formula  symmetry  case  functional  remark  result
In  I4/mmm, tetragonal  body-centred tetragonal structure, in tension along [110], other stresses relaxed  RPBE  in r2SCAN the structure is unstable, or nearly so, even before it's strained  true stress σ at a tensile strain of 1% 0.00 GPa; true stress σ at a tensile strain of 2.5% 0.01 GPa; true stress σ at a tensile strain of 5% 0.11 GPa; true stress σ at a tensile strain of 7.5% 0.35 GPa; true stress σ at a tensile strain of 10% 0.67 GPa; true stress σ at a tensile strain of 12.5% 1.02 GPa
NiSi  Pnma, orthorhombic  structure type MnP, lattice parameters b < a < c, [101] tensile test under uniaxial stress conditions  RPBE  not well converged with the k-mesh, so an early peak may not be real  true stress σ at a tensile strain of 1% 1.53 GPa; true stress σ at a tensile strain of 1.75% 2.69 GPa; true stress σ at a tensile strain of 2.1% 3.25 GPa; true stress σ at a tensile strain of 2.5% 3.66 GPa; true stress σ at a tensile strain of 2.8% 3.70 GPa
Nb  Im-3m  in tension along [110], other stresses relaxed  r2SCAN  the structure may change to another form before the highest stress; past the first instability in r2SCAN  true stress σ at a tensile strain of 30% 27.5 GPa; true stress σ at a tensile strain of 32.5% 28.2 GPa; true stress σ at a tensile strain of 35% 28.4 GPa; true stress σ at a tensile strain of 37.5% 28.4 GPa; true stress σ at a tensile strain of 40% 28.4 GPa; true stress σ at a tensile strain of 42.5% 28.2 GPa
SiC  F-43m, cubic  under [110] uniaxial tensile stress  RPBE  -  true stress σ at a tensile strain of 15% 42.7 GPa; true stress σ at a tensile strain of 17.5% 45.9 GPa; true stress σ at a tensile strain of 20% 48.1 GPa; true stress σ at a tensile strain of 22.5% 49.4 GPa; true stress σ at a tensile strain of 25% 50.2 GPa; true stress σ at a tensile strain of 27.5% 50.7 GPa
InP  F-43m, cubic  constant hydrostatic P = −2 GPa, tension ∥ [100], other σij relaxed, σ and ε referenced to the state under P alone  r2SCAN  -  true stress σ at a tensile strain of 1% 0.62 GPa; true stress σ at a tensile strain of 2.5% 1.57 GPa; true stress σ at a tensile strain of 5% 3.27 GPa; true stress σ at a tensile strain of 7.5% 5.03 GPa; true stress σ at a tensile strain of 10% 6.87 GPa; true stress σ at a tensile strain of 12.5% 8.70 GPa
Al  Fm-3m  under a constant hydrostatic pressure of 4 GPa, in tension along [111], other stresses relaxed, stress and strain counted from the hydrostatic state  PBEsol  -  true stress σ at a tensile strain of 15% 12.2 GPa
Ta  Im-3m, cubic  uniaxial strain ⊥ (110), zero transverse strain  r2SCAN  -  true stress σ at a tensile strain of 1.2% 3.45 GPa; true stress σ at a tensile strain of 3% 8.32 GPa; true stress σ at a tensile strain of 6% 15.1 GPa
C  Fd-3m  under a constant hydrostatic pressure of 4 GPa, in tension along [100], other stresses relaxed, stress and strain counted from the hydrostatic state  PBEsol  -  true stress σ at a tensile strain of 30% 210.4 GPa
Si  Fd-3m  ordered alloy with Se on 1 of 16 Si sites, neutral Si15Se cell of symmetry F-43m, in tension along [111], other stresses relaxed  r2SCAN  the structure may change to another form before the highest stress  true stress σ at a tensile strain of 4.4% 5.01 GPa; true stress σ at a tensile strain of 4.7% 5.44 GPa; true stress σ at a tensile strain of 5% 5.91 GPa; true stress σ at a tensile strain of 7.5% 9.24 GPa; true stress σ at a tensile strain of 10% 12.1 GPa; true stress σ at a tensile strain of 12.5% 14.4 GPa
MoSi2  I4/mmm, tetragonal  C11b structure, uniaxial [001] tension superimposed on a constant hydrostatic tensile stress of 2 GPa, other stress components relaxed, stress and strain relative to the hydrostatic state  PBEsol  past the first instability in r2SCAN  true stress σ at a tensile strain of 10% 29.2 GPa; true stress σ at a tensile strain of 12.5% 32.2 GPa; true stress σ at a tensile strain of 15% 34.0 GPa; true stress σ at a tensile strain of 17.5% 34.7 GPa; true stress σ at a tensile strain of 20% 34.4 GPa; true stress σ at a tensile strain of 22.5% 33.5 GPa
AlAs  F-43m  in tension along [110], other stresses relaxed  RPBE  -  true stress σ at a tensile strain of 30% 12.9 GPa
TaN  Fm-3m  in tension along [111], other stresses relaxed  RPBE  in r2SCAN the structure is unstable, or nearly so, even before it's strained  true stress σ at a tensile strain of 15% 18.6 GPa; true stress σ at a tensile strain of 17.5% 24.7 GPa; true stress σ at a tensile strain of 20% 32.3 GPa; true stress σ at a tensile strain of 22.5% 40.4 GPa; true stress σ at a tensile strain of 25% 48.5 GPa; true stress σ at a tensile strain of 27.5% 56.2 GPa
HfO2  P21/c  baddeleyite structure, axes a < b < c, β = 100°, in tension along [001], other stresses relaxed  RPBE  -  true stress σ at a tensile strain of 1% 2.33 GPa; true stress σ at a tensile strain of 2.5% 5.82 GPa; true stress σ at a tensile strain of 3.8% 8.34 GPa; true stress σ at a tensile strain of 4.4% 9.44 GPa; true stress σ at a tensile strain of 5% 10.4 GPa; true stress σ at a tensile strain of 5.6% 10.9 GPa
GaN  P63mc, hexagonal  wurtzite phase, tensile loading along [2-1-10] at a fixed pressure of −2 GPa, remaining stresses relaxed, stress and strain measured from the hydrostatically loaded crystal  PBEsol  -  true stress σ at a tensile strain of 1% 2.78 GPa; true stress σ at a tensile strain of 2.5% 6.76 GPa; true stress σ at a tensile strain of 5% 12.8 GPa; true stress σ at a tensile strain of 7.5% 18.2 GPa; true stress σ at a tensile strain of 10% 22.8 GPa; true stress σ at a tensile strain of 12.5% 26.8 GPa
Ge  Fd-3m  under a constant hydrostatic tension of 2 GPa, in tension along [111], other stresses relaxed, stress and strain counted from the hydrostatic state  RPBE  -  true stress σ at a tensile strain of 1% 1.05 GPa; true stress σ at a tensile strain of 2.5% 2.50 GPa; true stress σ at a tensile strain of 5% 4.62 GPa; true stress σ at a tensile strain of 7.5% 6.31 GPa; true stress σ at a tensile strain of 10% 7.54 GPa; true stress σ at a tensile strain of 12.5% 8.33 GPa
AlN  P63mc, hexagonal  hexagonal wurtzite, hydrostatic pressure held at 4 GPa, stretched along [2-1-10], other stresses kept at their hydrostatic values, stress and strain zeroed after pressurization  RPBE  -  true stress σ at a tensile strain of 15% 31.8 GPa; true stress σ at a tensile strain of 16.2% 32.3 GPa; true stress σ at a tensile strain of 17.5% 31.8 GPa
Ru  P63/mmc, hexagonal  under [0001] uniaxial tensile stress  RPBE  past the first instability in r2SCAN  true stress σ at a tensile strain of 7.5% 31.8 GPa; true stress σ at a tensile strain of 10% 38.8 GPa; true stress σ at a tensile strain of 12.5% 43.8 GPa; true stress σ at a tensile strain of 15% 46.3 GPa; true stress σ at a tensile strain of 17.5% 46.8 GPa; true stress σ at a tensile strain of 20% 46.3 GPa
RuAl  Pm-3m  under a constant hydrostatic pressure of 4 GPa, in tension along [111], other stresses relaxed, stress and strain counted from the hydrostatic state  PBEsol  -  true stress σ at a tensile strain of 1% 3.41 GPa; true stress σ at a tensile strain of 2.5% 7.92 GPa; true stress σ at a tensile strain of 5% 14.1 GPa; true stress σ at a tensile strain of 7.5% 18.8 GPa; true stress σ at a tensile strain of 10% 22.2 GPa; true stress σ at a tensile strain of 12.5% 24.6 GPa
NiAl  Pm-3m, cubic  under [211] uniaxial tensile stress  PBEsol  -  true stress σ at a tensile strain of 15% 14.9 GPa; true stress σ at a tensile strain of 17.5% 15.9 GPa; true stress σ at a tensile strain of 20% 16.3 GPa; true stress σ at a tensile strain of 22.5% 15.9 GPa
TiN  Fm-3m, cubic  uniaxial strain ⊥ (111), zero transverse strain  PBEsol  past the first instability in r2SCAN  true stress σ at a tensile strain of 51% 98.6 GPa
AuAl2  Fm-3m  fluorite-type structure, in tension along [111], other stresses relaxed  RPBE  -  true stress σ at a tensile strain of 15% 12.3 GPa; true stress σ at a tensile strain of 17.5% 12.7 GPa; true stress σ at a tensile strain of 20% 13.0 GPa; true stress σ at a tensile strain of 22.5% 13.1 GPa; true stress σ at a tensile strain of 25% 12.8 GPa; true stress σ at a tensile strain of 27.5% 11.8 GPa
BAs  F-43m, cubic  under [100] uniaxial tensile stress  PBEsol  -  true stress σ at a tensile strain of 1% 2.50 GPa; true stress σ at a tensile strain of 2.5% 6.26 GPa; true stress σ at a tensile strain of 5% 12.5 GPa; true stress σ at a tensile strain of 7.5% 18.6 GPa; true stress σ at a tensile strain of 10% 24.4 GPa; true stress σ at a tensile strain of 12.5% 29.9 GPa
SiO2  P3121, trigonal  trigonal α-quartz lattice, stretched along [0001], other strains unconstrained  PBEsol  past the first instability in r2SCAN  true stress σ at a tensile strain of 47.5% 70.5 GPa; true stress σ at a tensile strain of 48.8% 66.5 GPa; true stress σ at a tensile strain of 50% 63.5 GPa; true stress σ at a tensile strain of 51.2% 61.3 GPa; true stress σ at a tensile strain of 52.5% 57.8 GPa
LiTaO3  R3c, rhombohedral  LiNbO3-type, uniaxial tension along [0001], other stress components relaxed  RPBE  past the first instability in r2SCAN  true stress σ at a tensile strain of 15% 21.7 GPa; true stress σ at a tensile strain of 17.5% 22.2 GPa; true stress σ at a tensile strain of 20% 22.0 GPa; true stress σ at a tensile strain of 22.5% 21.4 GPa